First-principles data

According to VASP (PBEsol with hybrid band edges), Al-doped 4H-SiC (N_Al = 10^20.1 cm⁻³, T$_{growth}$ = 2200 °C, anion share = 1) has a log₁₀ of the free-hole density n$_h$ in cm⁻³ of 17.72, a log10 of the compensating charge density in e/cm³ of 17.64 and a dopant supersaturation of -0.206 eV.